First-principles data

Pb incorporated on the Al sublattice (site 3 of 4) in rhombohedral Al4Hf2ZrC6 (R3m, rhombohedral) (substitution level 1/16) was studied in HSE06, where its ΔE_sub equals 3.64 eV.